amorphous SiO2 bearing 4.1 OH groups per square nanometer, O atom (in a molecule with no bond to the surface; bonded to P; accepting 2 H bonds from O) of intact adsorbed BuPO3H2, θ = 0.69 nm⁻²
functional: HSE06 ΔSCF on r²SCAN+rVV10 geometries
remark: its lab check passed, but had no case like this; one small patch, and a learned potential made the glass; the surface is metastable, as it has a lower form
core-level O 1s binding energy (from the vacuum level of the adsorbate-free surface, calibrated to one measured line): 537.13 eV
core-level O 1s binding-energy shift (relative to the substrate's own line): -1.04 eV